DFT results

Ta2WMo2 intermetallic in I4mm, (001) plane strained biaxially by +1.5% | PBE | average volume per atom: 16.9 A^3/atom